Simulation summary

PBE run on CrAsO4 [I-4, #82], lattice fixed to that of AlAsO4 finished: average of the 4 shortest interatomic distances from the Cr site = 1.870 Å
PBEsol run on Ag6GeCrS8 [Pm] finished: average of the 4 shortest interatomic distances from the Cr site = 2.102 Å